Calculated properties

Cu$_3$Mn$_2$F$_{12}$·12H$_2$O (101) (space group P-1, no. 2) (FH$_2$O-terminated, with O beneath, from the bulk band edges) was studied in HSE06 hybrid DFT, where its ionization potential equals 8.31 eV.